DFT results

According to SG4, Pt3SeTe5 in P31m has a density of states within about 0.2 eV of the Fermi energy of 0.387 states/eV per atom. According to HSEsol, IrSn4 (1 0 0) in P4/nbm (9.5 Å film) (remark: doubtful) has a density of states within about 0.2 eV of the Fermi energy of 0.506 states/eV per atom. At the DFT-PBEsol level, Sc2HfP2 in P4/mbm shows a density of states within about 0.2 eV of the Fermi energy of 0.783 states/eV per atom, a G_VRH of 81.86 GPa, an aggregate Young's modulus Y (VRH) of 198.8 GPa, an elastic constant C11 of 234.3 GPa, an elastic constant C12 of 41.65 GPa and an elastic constant C13 of 74.43 GPa. At the DFT-r2SCAN level, HfRhGe (10-10) in P-62m (17.0 Å film) shows a density of states within about 0.2 eV of the Fermi energy of 0.577 states/eV per atom. At the DFT-PBEsol level, Mn3Pt (1 1 1) in Pm-3m (8.3 Å film) (remark: doubtful) shows a density of states within about 0.2 eV of the Fermi energy of 1.173 states/eV per atom, a degree of spin polarisation around EF of -15.45 % and a largest atomic spin magnetic moment of 1.728 μ_B. According to BEEF-vdW, La2AuGe in P4/mmm has a density of states within about 0.2 eV of the Fermi energy of 0.994 states/eV per atom and a Fermi-surface average of vF of 3.081 10⁵ m/s. According to DFT-PBEsol, Pt3Ni5 (1 1 0) in P4/mmm (5.6 Å film) has a density of states within about 0.2 eV of the Fermi energy of 1.763 states/eV per atom, a degree of spin polarisation around EF of -49.19 % and a largest atomic spin magnetic moment of 0.816 μ_B. According to r2SCAN+SOC, SrAu2Al2 (1 0 0) in I4/mmm (4.3 Å film) has a density of states within about 0.2 eV of the Fermi energy of 0.813 states/eV per atom. According to mBEEF, TaRh2Al (1 0 0) in I4/mmm (6.1 Å film) has a density of states within about 0.2 eV of the Fermi energy of 0.825 states/eV per atom. According to BLYP, the (101) surface of TiW4 in I4/m (8.6 Å film) has a density of states within about 0.2 eV of the Fermi energy of 0.881 states/eV per atom. According to DFT-HSE06, Y3FeAg (0 1 0) in P2_1/m (7.6 Å film) has a density of states within about 0.2 eV of the Fermi energy of 0.755 states/eV per atom. According to r2SCAN+rVV10, the (100) surface of Ti5In2Bi in I4/mmm (10.4 Å film) has a density of states within about 0.2 eV of the Fermi energy of 0.947 states/eV per atom. At the DFT (LDA) level, Sc6ZnTe2 (10-10) in P-62m (20.0 Å film) shows a density of states within about 0.2 eV of the Fermi energy of 1.357 states/eV per atom. At the DFT-PBEsol level, LaY2RhPd2Sn3 (0 1 0) in Amm2 (6.5 Å film) shows a density of states within about 0.2 eV of the Fermi energy of 0.691 states/eV per atom. According to rev-vdW-DF2, a sheet of HfSTe in P21/m (2 layers) has a density of states within about 0.2 eV of the Fermi energy of 0.131 states/eV per atom. At the N12 level, PrMnGe in P4/nmm shows a density of states within about 0.2 eV of the Fermi energy of 1.759 states/eV per atom, a degree of spin polarisation around EF of 44.93 % and a largest atomic spin magnetic moment of 2.118 μ_B.